1. VGeSi in F222, No. 22: MS2 density of states within about 0.2 eV of the Fermi level 0.546 states/eV per atom
2. NbAg in P6_3/mmc, No. 194, constrained to the NbCu lattice: PBE (remark: doubtful) density of states within about 0.2 eV of the Fermi level 0.576 states/eV per atom